Calculated properties

| Compound | Space group | System | Functional | Remark | Result | lab value |
|---|---|---|---|---|---|---|
| WAs2 | C2/m | Re substituting for W, 1 in 12 | SG4 | doubtful: it includes the strain energy of another functional's geometry | substitution energy 0.36 eV | - |
| monoclinic Ir$_2$PtGe$_4$ | C2/m, #12 | - | DFT (r2SCAN) | - | volume 17.9 Å³/atom | - |
| (100) tetragonal FeCoHfSi$_2$ surface | I$\bar{4}$m2, #119 | d$_{slab}$ = 3.8 Å | PET-OMat-S (machine-learned potential) | - | surface energy 2.18 J/m2 | - |
| monoclinic MgGeO$_3$ | Cm, #8 | - | DFT (PBEsol) | - | shear modulus (Hill average) 57.36 GPa; Young's modulus (Hill average) 149.2 GPa; highest zone-centre vibration of the computed cell 778.6 cm⁻¹; Poisson's ratio (Hill average) 0.300; longitudinal speed of sound in a polycrystal 6.721 km/s; transverse speed of sound in a polycrystal 3.591 km/s | MgGeO3 (ilmenite structure, R-3): longitudinal speed of sound 7.97 km/s (polycrystal), transverse speed of sound 4.21 km/s (polycrystal) |
| (10$\bar{1}$0) hexagonal CaCuBi surface | P$\bar{6}$2m, #189 | d$_{slab}$ = 12.4 Å | DFT (PBEsol) | - | density of states within about 0.2 eV of the Fermi level 0.104 states/eV per atom | - |
| monoclinic Al$_3$PAs$_2$ | C2, #5 | neutral V$_\text{P}$ defect, vs. pure elements, 48 atoms/cell | DFT (PBEsol) | - | formation energy 4.04 eV | - |
| orthorhombic CaMg$_2$Rh | Pnma, #62 | - | DFT (PBEsol) | - | volume 21.4 Å³/atom | - |
| orthorhombic TiV$_2$Si$_6$ | C222, #21 | Cr$_\text{V}$ defect, site fraction 1/8 | DFT (r2SCAN) | - | substitution energy 0.90 eV | - |
| tetragonal WTiO$_4$ | I$\bar{4}$m2, #119 | - | hybrid DFT (HSE06) | - | density of states within about 0.4 eV of the Fermi level 0.226 states/eV per atom | - |
| cubic HfZrAl$_4$ | F$\bar{4}$3m, #216 | neutral V$_\text{Hf}$ defect, calculated in a cell of 24 atoms | LAK | - | density of states within about 0.4 eV of the Fermi level 0.377 states/eV per atom | - |
| SnZnTe2 | P63mc | sheet, 3 layers | PBEsol+D3(BJ) | - | calculated band gap 0.00 eV | - |
| orthorhombic CaV$_2$O$_5$ | Cmcm, #63 | - | DFT (r2SCAN) | doubtful | hole mass (harmonic mean over directions) 5.859 m_e | - |